First-principles data

According to ωB97X-D3(BJ), the transition state of the gas-phase protolysis Ru(C2H5)Cp(CO)2 + HI → RuCpI(CO)2 + C2H6 (singlet path) has a Ru-C distance (breaking bond) of 2.28 Å, a Ru-C Mayer bond order (breaking bond) of 0.65, a H-I distance (breaking bond) of 2.03 Å, a H-I Mayer bond order (breaking bond) of 0.55, a Ru-I distance (forming bond) of 3.71 Å and a Ru-I Mayer bond order (forming bond) of 0.08.